Langmuir–Hinshelwood step cyclo[CH(O)CHCHCHCHCHCHCH](a) + O(a) → cyclo[C(O)CHCHCHCHCHCHCH](a) + OH(a) over Cu(111)
functional: harmonic transition-state theory on optB88-vdW//rev-vdW-DF2
remark: the same calculation in rev-vdW-DF2 missed its lab check on barriers
log10 k$_{fwd}$ (s⁻¹ per site, unit coverages) at 200 °C: 5.1
log10 k$_{fwd}$ (s⁻¹ per site, unit coverages) at 300 °C: 6.6
log10 k$_{fwd}$ (s⁻¹ per site, unit coverages) at 400 °C: 7.7
log10 of the reverse rate constant in s⁻¹ at 300 °C, per site at unit coverages: -3.3

CH$_{3}$C(C)C(CH$_{3}$)CO on Ru(10$\bar{1}$5)
functional: optB88-vdW//rev-vdW-DF2
remark: the same calculation in rev-vdW-DF2 missed its lab check
ΔE$_{f}$ (vs. CH$_{4}$(g), H$_{2}$O(g), H$_{2}$(g)): 4.17 eV